r2SCAN gives Cu2ZnSiSe4 in I-42m a rms displacement along one axis at 298 K (Cu) of 0.126 Å, a rms displacement along one axis at 298 K (Zn) of 0.114 Å, a rms displacement along one axis at 298 K (Si) of 0.088 Å and a rms displacement along one axis at 298 K (Se) of 0.095 Å.
r2SCAN gives cubic Sc2Co21B6 in No. 225 a rms displacement along one axis at 298 K (Sc) of 0.068 Å, a rms displacement along one axis at 298 K (Co) of 0.067 Å and a rms displacement along one axis at 298 K (B) of 0.079 Å.